DFT results

Q: What does BEEF-vdW give for HgGeS (P3m1)?
A: The formation enthalpy is -0.2 eV/atom.

Task: estimate the SCAN result for Pd3Ni3Ge2Si (P-62m) (remark: doubtful: it includes the strain energy of another functional's geometry).
Answer: formation enthalpy -0.5 eV/atom

Q: What does HSE06 give for Re2FeSn3 (Cmmm) (remark: doubtful)?
A: The volume is 20 Å3/atom.

Task: estimate the TASK result for Mg2BN2Br (C2/c) (at 4 GPa).
Answer: calculated minimum direct band gap 6.129 eV

Q: What does HSE06 give for Mg2Zn3Se4Te (R3m) (-3.6% uniaxial strain along [1-100])?
A: The cell parameter a is 4.062 Å, the lattice parameter c is 51.82 Å, the volumetric mass density is 4.518 g/cm^3, the mean nearest-neighbor separation is 2.507 Å, the minimum distance from Se to its nearest neighbors is 2.463 Å and the largest Se–ligand distance in the first coordination shell is 2.574 Å.

Q: What does r2SCAN give for SrGe2Bi (P4/mmm)?
A: The volumetric mass density is 7.136 g/cm^3, the mean nearest-neighbor separation is 3.280 Å, the cell parameter a is 4.791 Å, the lattice parameter c is 4.481 Å and the mean distance d_avg of the 12 nearest atoms from the Ge site is 3.316 Å.

Q: What does HSE06 give for SrMgZn2 (Amm2)?
A: The bulk modulus B is 29 GPa.

Q: What does optB86b-vdW+SOC give for VAuGa (P-62m) (on the lattice of VIrGa)?
A: The electronic DOS in a window of about ±0.2 eV centered on the Fermi energy is 0.966 states/eV per atom, the maximum site-projected spin moment is 1.010 μ_B and the largest single-atom μ_orb (magnitude) is 0.025 μ_B.

Q: What does PBEsol give for TiNbAl2 (P4/mmm)?
A: The volume is 16 Å3/atom.

Task: estimate the PBEsol result for CuAgZnSnSe4 (I-4).
Answer: formation enthalpy -0.3 eV/atom

Task: estimate the r2SCAN result for Mg2LaGdSc4Pt4 (C2/m).
Answer: electronic DOS in a window of about ±0.4 eV centered on the Fermi energy 0.734 states/eV per atom, spin polarisation of the electronic states near the Fermi level -1.02 %, highest zone-center phonon frequency of the computed cell 302.7 cm-1, maximum site-projected spin moment 7.235 μ_B and mixing enthalpy with respect to P-3m1 MgLaSc2Pt2 and P-3m1 MgGdSc2Pt2 3.464 meV per atom

Q: What does BEEF-vdW give for RuPt3 (Pmmm)?
A: The calculated band gap is 0.0 eV.